compound  symmetry  theory  remark  E_f [eV atom⁻¹]
Pd4ZnCuAl2  Cmmm  LDA  doubtful: it includes the strain energy of another functional's geometry  -0.71
In6 S1 Te5  Cm, no. 8  PET-OMAD-S+D3(BJ) (machine-learned potential)  -  -0.26
Ga1 Se1 Zr1  P4/nmm, no. 129  LDA  -  -1.05
Pt3Te4Se2  R3  rev-vdW-DF2  -  -0.37